DFT results

PBE run on Zr3Ru3VSi2 in P-62m finished: D_calc = 7.735 g/cm^3, nearest-neighbor distance averaged over all atoms = 2.606 Å, lattice parameter a = 6.621 Å, c lattice constant = 3.867 Å, mean bond length at the Si site for 9-fold coordination = 2.684 Å, mean bond length at the V site for 9-fold coordination = 2.645 Å
rev-vdW-DF2 run on ordered Si0.75Ge0.25PBr in C2 finished: D_calc = 3.037 g/cm^3, nearest-neighbor distance averaged over all atoms = 2.232 Å, lattice parameter a = 7.809 Å, unit-cell edge length b = 11.47 Å, c lattice constant = 7.469 Å, cell angle beta (conventional cell) = 101.1 deg